Computed values

| Compound | Symmetry | Case | Method | Result |
|---|---|---|---|---|
| CsSrSb | P4/nmm | - | DFT-LDA | electron effective mass m* 0.19 m_e |
| YSiGe | P6/mmm | 1/1 superlattice | GGA-PBEsol | formation enthalpy -0.58 eV per atom |